DFT results

- CoPt(100) (P4/mmm)/CoSb3(110) (Im-3) interface: r2SCAN+rVV10 with HSE06 band edges (remark: this method failed a lab check: a barrier's change between two metals on one substrate) electron barrier 0.543 eV, hole barrier 0.251 eV
- CrB-type VB (Cmcm): r2SCAN+rVV10 density 5.74 g/cm³, energy above competing phases -56 meV/atom, cohesive energy 6.52 eV/atom, states at Fermi level 0.28 per eV per atom [expt.: density 5.6 g/cm³ (specific gravity)]
- SrP(10-10) (P-62m)/CuInSe2(110) (I-42d): r2SCAN+rVV10 with HSE06 band edges valence offset (film less substrate) 0.364 eV, conduction offset (film less substrate) 0.759 eV
- PrB6(111) (Pm-3m)/Cu(111) (Fm-3m) interface: r2SCAN+rVV10 work of separation 2.22 J/m², shortest distance across 2.05 Å, contact potential -0.860 eV
- Mo(110) (Im-3m)/BaSnO3(100) (Pm-3m) interface: r2SCAN+rVV10 with HSE06 band edges (remark: this method failed a lab check: a barrier's change between two metals on one substrate) electron barrier -0.563 eV, hole barrier 3.15 eV
- Au(001)/LaScO3(001): r2SCAN+rVV10 with HSE06 band edges electron barrier 3.20 eV
- P63/mcm Zr5Al3C(10-10) on Cmc21 SrBi2Ta2O9(100): r2SCAN+rVV10 (remark: this method failed a lab check: work of separation) work of separation 3.64 J/m²
- rhombohedral Sb1 Si1 Te3 (R-3): DFT-r2SCAN strain at the best match to Si(111) that keeps its symmetry 6.2 %, strain at the best simple match to Si(111) that keeps its symmetry 6.2 %, strain at the best simple match to Si(111) 6.2 %